free-standing (100) slab of polar orthorhombic (Pca21) HfO₂ with 6 cation layers, polar axis c, 1×2 cell, bare, doped with 1 La for Hf and 1 interstitial H per 51 Å² cell, dopants in the second cation layer by r2SCAN+rVV10 (remark: not checked against measurements; includes a lasting rearrangement of the host; includes a move of the H to the surface) => dopant formation energy with H₂O and hexagonal La₂O₃ as sources and monoclinic HfO₂ as sink 0.223 eV per La, vacuum-level step change ΔΔE_vac (doped minus undoped, dopant side minus opposite side) -0.86 eV